Q: What does r2SCAN give for rubidium gold antimonide (Rb$_3$Au$_3$Sb$_2$) in R$\bar{3}$m?
A: The net spin moment is 0.00 μB per atom.

Task: estimate the r2SCAN+rVV10 result for SrGaSn intermetallic in P6$_3$/mmc.
Answer: net spin moment 0.00 μB per atom

Task: estimate the PBEsol result for Zr$_4$Nb$_5$Al$_3$ intermetallic in Amm2.
Answer: net spin moment 0.00 μB per atom

Task: estimate the PBEsol result for Mg$_3$In intermetallic in I4/mmm.
Answer: net spin moment 0.00 μB per atom

Task: estimate the optB86b-vdW result for NbSe3 in P21/m.
Answer: net spin moment 0.00 μB per atom

Q: What does r2SCAN give for RaCuH2 in I4/mcm?
A: The net spin moment is 0.00 μB per atom.

Task: estimate the r2SCAN+rVV10 result for BiI$_2$Br in Immm.
Answer: net spin moment 0.00 μB per atom

Q: What does r2SCAN+D4 give for Li$_3$Rh intermetallic in P$\bar{3}$m1?
A: The net spin moment is 0.14 μB per atom.

Task: estimate the r2SCAN+rVV10 result for cerium thorium oxide (CeThO$_4$) in P4/mmm.
Answer: net spin moment 0.00 μB per atom

Task: estimate the r2SCAN result for Pd$_2$Cd$_2$In intermetallic in P4/mbm.
Answer: net spin moment 0.00 μB per atom

Q: What does r2SCAN give for CsCl-type ScZn?
A: The net spin moment is 0.00 μB per atom.

Q: What does r2SCAN+rVV10 give for half-Heusler LiZnP?
A: The net spin moment is 0.00 μB per atom.